Simulation summary

LaMgPd$_{2}$In$_{4}$ (space group Amm2, no. 38) by r²SCAN -> field gradient Vzz (La) 8.05 ×10²¹ V/m², field gradient's asymmetry (La) 0.19, quadrupole coupling size (La) 40.1 MHz, highest NQR line (La) 8.57 MHz, field gradient Vzz (Mg) -1.27 ×10²¹ V/m², field gradient's asymmetry (Mg) 0.64
Y$_{2}$InPb$_{3}$ (space group Cmmm, no. 65) by r²SCAN -> field gradient Vzz (Y) 1.62 ×10²¹ V/m², field gradient's asymmetry (Y) 0.36, field gradient Vzz (In) 11.0 ×10²¹ V/m², field gradient's asymmetry (In) 0.21, quadrupole coupling size (In) 206 MHz, highest NQR line (In) 34.2 MHz
La2YSnO (space group P4/mmm, #123) by r²SCAN -> field gradient Vzz (Sn) -8.18 ×10²¹ V/m², field gradient's asymmetry (Sn) 0.00, field gradient Vzz (O) -0.79 ×10²¹ V/m², field gradient's asymmetry (O) 0.00, quadrupole coupling size (O) 0.490 MHz, highest NQR line (O) 0.147 MHz
BaPt2Zn9 (space group I41/amd) by r²SCAN -> field gradient Vzz (Ba) 0.96 ×10²¹ V/m², field gradient's asymmetry (Ba) 0.00, quadrupole coupling size (Ba) 5.49 MHz, highest NQR line (Ba) 2.74 MHz
Zr$_{3}$N (space group R$\bar{3}$c, no. 167) by r²SCAN -> field gradient Vzz (Zr) -10.6 ×10²¹ V/m², field gradient's asymmetry (Zr) 0.39, quadrupole coupling size (Zr) 44.9 MHz, highest NQR line (Zr) 13.1 MHz, field gradient Vzz (N) -0.25 ×10²¹ V/m², field gradient's asymmetry (N) 0.00
RbMgBrCl$_{2}$ (space group P4/mmm, no. 123) by r2SCAN+rVV10 -> field gradient Vzz (Rb) 0.94 ×10²¹ V/m², field gradient's asymmetry (Rb) 0.00, quadrupole coupling size (Rb) 3.04 MHz, highest NQR line (Rb) 1.52 MHz, field gradient Vzz (Mg) 0.51 ×10²¹ V/m², field gradient's asymmetry (Mg) 0.00
Ba$_{2}$Zn$_{2}$Bi$_{2}$O (space group P6$_{3}$/mmc, no. 194) by r2SCAN+rVV10 -> field gradient Vzz (Zn) -2.99 ×10²¹ V/m², field gradient's asymmetry (Zn) 0.00, quadrupole coupling size (Zn) 8.83 MHz, highest NQR line (Zn) 2.65 MHz, field gradient Vzz (Bi) -43.3 ×10²¹ V/m², field gradient's asymmetry (Bi) 0.00
La2ScIn (space group P4/mmm) by r²SCAN -> field gradient Vzz (La) 13.1 ×10²¹ V/m², field gradient's asymmetry (La) 0.97, quadrupole coupling size (La) 65.2 MHz, highest NQR line (La) 12.6 MHz, field gradient Vzz (Sc) -0.33 ×10²¹ V/m², field gradient's asymmetry (Sc) 0.00